{"formula": "CrRh3O6", "sg": "P21/c", "xc": "r2SCAN+U", "D_calc [g/cm3]": 7.47, "formation energy ΔEcp relative to the most competing phases [meV per atom]": 3}
{"formula": "BaCrMoTe4", "sg": "P-1", "xc": "r2SCAN", "D_calc [g/cm3]": 5.94, "formation energy ΔEcp relative to the most competing phases [meV per atom]": 81, "E_coh per atom [eV atom⁻¹]": 3.69, "density of states at the Fermi energy [per eV per atom]": 0.28}
{"formula": "LaZr3N5", "sg": "P-6m2", "xc": "r2SCAN", "D_calc [g/cm3]": 5.67, "formation energy ΔEcp relative to the most competing phases [meV per atom]": 143, "E_coh per atom [eV atom⁻¹]": 6.66}
{"formula": "Ag(HF)(NO3)", "sg": "P212121", "xc": "r2SCAN", "D_calc [g/cm3]": 3.93, "formation energy ΔEcp relative to the most competing phases [meV per atom]": 20, "E_coh per atom [eV atom⁻¹]": 3.44}
{"formula": "Y2PtP2S", "sg": "Pm", "xc": "r2SCAN+rVV10", "D_calc [g/cm3]": 6.61, "formation energy ΔEcp relative to the most competing phases [meV per atom]": 165, "E_coh per atom [eV atom⁻¹]": 5.73, "density of states at the Fermi energy [per eV per atom]": 0.24}
{"formula": "MgSe", "sg": "Fddd", "case": "no spin", "experiment": "MgSe (phase not stated): density 4.21 g/cm³, cohesive energy 662 kJ/mol, or 3.43 eV per atom (heats of formation)", "xc": "r2SCAN", "D_calc [g/cm3]": 2.65, "E_coh per atom [eV atom⁻¹]": 3.45}
{"formula": "Cu2Mg2O3", "sg": "P-4m2", "xc": "r2SCAN", "D_calc [g/cm3]": 5.32, "formation energy ΔEcp relative to the most competing phases [meV per atom]": 42, "E_coh per atom [eV atom⁻¹]": 4.70, "density of states at the Fermi energy [per eV per atom]": 0.11}
{"formula": "Cu3ScO3", "sg": "P2", "xc": "r2SCAN", "D_calc [g/cm3]": 5.46, "formation energy ΔEcp relative to the most competing phases [meV per atom]": 131, "E_coh per atom [eV atom⁻¹]": 5.04, "density of states at the Fermi energy [per eV per atom]": 0.07}